Formula; Case; Functional; Mean W-Cl bond length between added atoms and substrate [Å]
Cl-adsorbed bcc W(110), 1 Cl atom per simulation cell; 114 Å² surface cell; r2SCAN; 2.55